An O atom (bonded to 1 In, 2 Ga and 1 Zn; 3.78 Å from the defect) at interstitial H (charge -1; as H on metal; nearest metals Ga at 1.7 Å, In at 2.1 Å, In at 2.4 Å, Zn at 2.8 Å and In at 3.0 Å) in amorphous indium gallium zinc oxide with an atomic ratio of In:Ga:Zn = 1:2:1 was studied in LAK on r2SCAN geometries (remark: such values missed their lab check; a learned potential made the glass; usually not the lowest form at this charge; includes a lasting rearrangement of the glass; the sign means little, as η is near 1), where its ¹⁷O NMR quadrupolar coupling parameter C_Q equals 3.30 MHz.
Within HSE06 on r2SCAN geometries, an O atom (bonded to 3 In and 1 Zn; 3.31 Å from the defect) at an O vacancy holding one H (charge +1; as H on metal; the missing O was bonded to 2 In and 1 Ga; nearest metals Ga at 2.0 Å, In at 2.4 Å, In at 2.7 Å, In at 3.1 Å and In at 3.3 Å) in amorphous indium gallium zinc oxide with an atomic ratio of In:Ga:Zn = 10:1:1 (remark: such values missed their lab check; a learned potential made the glass) is found to have a ¹⁷O NMR quadrupolar coupling parameter C_Q of 1.61 MHz.
Within HSE06 on r2SCAN geometries, an O atom (bonded to 2 Ga and 2 Zn; 3.44 Å from the defect) at an O vacancy (charge +2; the missing O was bonded to 2 In and 2 Zn; nearest metals Zn at 1.9 Å, Zn at 2.3 Å, In at 2.3 Å, In at 3.0 Å and Zn at 3.3 Å) in reduced-density amorphous InGaZnO4 (ρ = 4.75 g cm⁻³) (remark: such values missed their lab check; a learned potential made the glass; the structure isn't a minimum in HSE06; includes a lasting rearrangement of the glass) is found to have a ¹⁷O NMR quadrupolar coupling parameter C_Q of 3.25 MHz.
An O atom (bonded to 3 Ga; 3.95 Å from the defect) at interstitial H (charge -1; as a hydroxyl; nearest metals Zn at 2.6 Å, Zn at 2.6 Å, Zn at 2.6 Å, Zn at 2.7 Å and Zn at 2.7 Å) in Ga-Zn-O in the amorphous phase (Ga:Zn at. ratio 2:1) was studied in r2SCAN meta-GGA (remark: such values missed their lab check; a learned potential made the glass; metals trap two of the electrons, and in HSE06 such forms are almost never as stable as charge +1; includes a lasting rearrangement of the glass), where its ¹⁷O NMR quadrupolar coupling parameter C_Q equals 4.64 MHz and its quadrupolar asymmetry parameter ηQ equals 0.34.
An O atom (neighbours Ga at 1.84 Å (which has 4 O), Zn at 2.01 Å (3 O), Zn at 2.10 Å (4 O), In at 2.21 Å (6 O); 3.74 Å from the defect) at an O vacancy (charge +2; the missing O was bonded to 3 In and 1 Zn; nearest metals In at 2.1 Å, In at 2.2 Å, Zn at 2.4 Å, In at 2.8 Å and Zn at 3.5 Å) in amorphous indium gallium zinc oxide with an atomic ratio of In:Ga:Zn = 1:1:2 was studied in HSE06 on r2SCAN geometries (remark: such values missed their lab check; a learned potential made the glass; includes a lasting rearrangement of the glass; the sign means little, as η is near 1), where its ¹⁷O NMR quadrupolar coupling parameter C_Q equals 3.27 MHz and its quadrupolar asymmetry parameter ηQ equals 0.99.
Within LAK on r2SCAN geometries, an O atom (bonded to 3 Ga; 3.43 Å from the defect) at interstitial H (charge -1; as H on metal; nearest metals Ga at 1.6 Å, Ga at 1.7 Å, Ga at 2.5 Å, Ga at 2.6 Å and Ga at 3.2 Å) in a-Ga2O3 (remark: such values missed their lab check; a learned potential made the glass; usually not the lowest form at this charge) is found to have a ¹⁷O NMR quadrupolar coupling parameter C_Q of 5.10 MHz.
An O atom (bonded to 3 In and 1 Zn at 1.92 to 2.24 Å) in amorphous In-Ga-Zn oxide (In:Ga:Zn = 4:1:1) (defect-free, quenched sample 4) was studied in r2SCAN meta-GGA (remark: such values missed their lab check; a learned potential made the glass), where its ¹⁷O NMR quadrupolar coupling parameter C_Q equals 2.54 MHz and its quadrupolar asymmetry parameter ηQ equals 0.34.
Within HSE06 on r2SCAN geometries, an O atom (bonded to 1 In and 3 Zn; 2.49 Å from the defect) at interstitial H (charge -1; as H on metal; nearest metals Zn at 1.7 Å, In at 1.9 Å, Zn at 2.3 Å, In at 2.7 Å and In at 3.3 Å) in amorphous indium gallium zinc oxide with an atomic ratio of In:Ga:Zn = 3:1:1 (remark: such values missed their lab check; a learned potential made the glass; usually not the lowest form at this charge; includes a lasting rearrangement of the glass) is found to have a ¹⁷O NMR quadrupolar coupling parameter C_Q of -1.72 MHz.